DFT results

compound; space group; system; method; remark; result
TlCo3Mn2; Cmmm, orthorhombic; -; DFT-r2SCAN; -; "density of states N(E) averaged over approximately E_F ± 0.2 eV 0.575 states/eV per atom; spin polarisation near the Fermi level -25.11 %; largest local magnetic moment (spin contribution) 3.530 μB"
AlV5; Cmmm, orthorhombic; under an applied pressure of 5 GPa; DFT-r2SCAN; without LO-TO splitting; top zone-centre optical mode 410 1/cm